Calculated properties

| formula | space group | functional | result |
|---|---|---|---|
| GaO6SbSr2 | R-3 | a calculation of effective masses (r2SCAN on HSE06's structure, without spin-orbit coupling) | average hole effective mass 1.77 m0; electron effective mass for density of states calculations 0.32 m0; electron effective mass in the lightest direction 0.29 m0; maximum directional electron effective mass 0.34 m0; vertical energy gap from the conduction band edge to the next band up 4.26 eV; hole DOS mass 5.53 m0 |
| gold chromium sulfide AuCrS2 | R-3m | r2SCAN, averaged at 300 K | average hole effective mass 0.68 m0 |
| Ni2CrSbO6 | R3 | r2SCAN+U, averaged at 300 K | average hole effective mass 5.66 m0 |
| potassium lanthanum oxide KLaO2 | R-3m | a calculation of effective masses (r2SCAN on HSE06's structure, without spin-orbit coupling) | average hole effective mass 3.05 m0; electron effective mass for density of states calculations 1.87 m0; electron effective mass in the lightest direction 0.69 m0; maximum directional electron effective mass 0.96 m0; vertical energy gap from the conduction band edge to the next band up 1.71 eV; hole DOS mass 11.36 m0 |